Simulation summary

compound; symmetry; system; functional; remark; result
YInSSe2; -; Ca substituting for Y in a sheet, 14.3% Ca; GGA-PBEsol; doubtful; workfunction 7.18 eV
BaCuB2O5; C2; neutral H interstitial, 27-atom cell, from the pure elements; optB88-vdW; doubtful: it includes the strain energy of another functional's geometry; defect formation enthalpy ΔH_f -0.55 eV